Calculated properties

S_1 on monolayer MoTe2 / r²SCAN+rVV10 / adatom–Te bond length (shortest) at the most stable site 2.26 angstrom / Δz from the clean surface's topmost atom, at the most stable binding site 2.07 angstrom / net Bader charge at the lowest-energy adsorption site -0.64 e / abs(μ_spin) on the adatom (Hirshfeld, lowest site) 0.00 μB